NbW2Si6 (C222, orthorhombic), neutral Si antisite on the W site (Si_W), 36-atom supercell, referenced to the pure elements by GGA-PBEsol -> formation enthalpy 4.04 eV
Nb6AlIn (Pm-3, cubic), neutral Nb antisite on the In site (Nb_In), 32-atom supercell, referenced to the pure elements by GGA-PBE (remark: doubtful: it includes the strain energy of another functional's geometry) -> formation enthalpy -0.43 eV
Hf5ZrN6 (P2/m, monoclinic), neutral Hf vacancy (V_Hf) (site 3 of 3), 24-atom supercell, referenced to the pure elements by PET-MAD-S 1.6 (machine-learned potential) -> formation enthalpy 1.76 eV
SnGe (P3m1), neutral Sn vacancy (site 3 of 3), 24-atom cell, Ge-rich by RPBE (remark: doubtful: it includes the strain energy of another functional's geometry) -> formation enthalpy 0.38 eV